HSE06 on r2SCAN geometries predicts that a Zn atom (bonded to 6 O; 2.59 Å from the defect) at interstitial H (charge +1; as a hydroxyl; nearest metals Ga at 2.6 Å, In at 2.6 Å, Zn at 2.6 Å, Zn at 2.9 Å and Ga at 3.2 Å) in glassy InGaZnO4 (remark: such values missed their lab check; a learned potential made the glass; includes a lasting rearrangement of the glass) has an electric quadrupole interaction constant C_Q(⁶⁷Zn) of -14.5 MHz.